Simulation summary

SnPbZr2O6 (Pmm2) / HSE06@PBE / calculated band gap: 2.38 eV
Ta3N5 (Imm2) / PBE / calculated band gap: 1.54 eV
Nb2O5 (Pmmn) / r2SCAN+rVV10 / calculated band gap: 2.71 eV [lab value: Nb2O5 (amorphous): band gap 3.4 eV]
ordered W0.75Mo0.25O3 (P4) / RPBE / calculated band gap: 0.79 eV
Fe2CoNi2 (R-3m), +1.5% biaxial strain in the (0001) plane / PBEsol / calculated band gap: 0.00 eV
HfSi2O6 (C222) / PBE0@PBE / calculated band gap: 7.44 eV
Cd3HgZn2Te6 (P3m1), at 3 GPa / HSE06@PBE / calculated band gap: 1.18 eV
RbCsFCl (P4mm) / PBE+D3(BJ) / calculated band gap: 4.79 eV